Simulation summary

Within PBEsol+D3, a neutral Se vacancy (site 4 of 5) in In6Ga2Te3Se5 (space group No. 156) (48-atom supercell, elemental reference states) (remark: doubtful: it includes the strain energy of another functional's geometry) is found to have a ΔEf of 2.8 eV. Within vdW-DF3-opt2, the Ta2NbWC2(11-20) surface (space group No. 156) (film 7.7 angstroms in thickness) is found to have an electron work function of 4.0 eV.